{"compound": "La₂PoTe", "space_group": "P4/mmm, No. 123", "method": "AM05+SOC", "remark": "doubtful: it includes the strain energy of another functional's geometry", "ΔH_mix relative to LaPo (Fm3̄m) and LaTe (Fm3̄m) [meV per atom]": 8.828}